Computed values

## CaCu2O4(101) slab (I4_1/a), half a plane of Cu termination above Ca
r²SCAN results
filled surface states above valence top: 0.69 eV
tensile surface stress averaged over directions: -0.1 N/m

## ZnAlON(110) slab (Pmc2_1), ZnAlON termination above ZnAlON
r²SCAN results
filled surface states above valence top: 0.55 eV
empty surface states below conduction bottom: 0.14 eV
tensile surface stress averaged over directions: -1.4 N/m

## KYW (KYW2O8) (C2/c), (001) facet, O termination above O and O
r²SCAN results
filled surface states above valence top: 0.44 eV
tensile surface stress averaged over directions: 1.5 N/m

## Sr6MnIn(BO3)6(1-12) slab (P-1), O termination above O, 2 O, B and Sr
r2SCAN+U results
filled surface states above valence top: 0.25 eV
empty surface states below conduction bottom: 0.10 eV
tensile surface stress averaged over directions: -0.5 N/m

## forsterite (Mg2SiO4) (Pnma), (010) surface, ending in half a plane of Mg over O
r²SCAN results
filled surface states above valence top: 0.50 eV
empty surface states below conduction bottom: 1.21 eV
tensile surface stress averaged over directions: 1.0 N/m

## NaNd2OsO6(010) slab (P2_1/c), O termination above O
r²SCAN results
remark: 4f levels left out
filled surface states above valence top: 0.55 eV
tensile surface stress averaged over directions: -0.3 N/m

## AgCu2TaS4(101) slab (P-42m), half a plane of AgCu termination above S
r²SCAN results
filled surface states above valence top: 0.14 eV
tensile surface stress averaged over directions: -0.1 N/m

## Al2SnTe(101) slab (I-42d), half a plane of Al termination above Te
r2SCAN+rVV10 results
filled surface states above valence top: 0.34 eV
empty surface states below conduction bottom: 0.52 eV
tensile surface stress averaged over directions: 1.5 N/m

## Ba3BPS7 (Pnma), (102) surface, ending in 2 S over Ba2S2
r2SCAN+rVV10 results
filled surface states above valence top: 1.08 eV
empty surface states below conduction bottom: 0.30 eV
tensile surface stress averaged over directions: -0.2 N/m

## Ba2Cu2ThS5(001) slab (C2/m), half a plane of S termination above BaS
r²SCAN results
filled surface states above valence top: 0.26 eV
tensile surface stress averaged over directions: 0.3 N/m

## Ba2ZnTeO6(110) slab (Fm-3m), 2 O termination above Ba2ZnTeO2
r²SCAN results
filled surface states above valence top: 0.45 eV
tensile surface stress averaged over directions: 0.7 N/m

## C8H8BF2LiN2O4(100) slab (P2_1/m), F (out of C2F) termination above B, O2F, 2 C, 2 H, 2 O, 2 H, 2 H, 2 C, Li, 2 C (out of C2F) and C2H2
r2SCAN+rVV10 results
filled surface states above valence top: 1.05 eV
empty surface states below conduction bottom: 0.23 eV
tensile surface stress averaged over directions: 0.0 N/m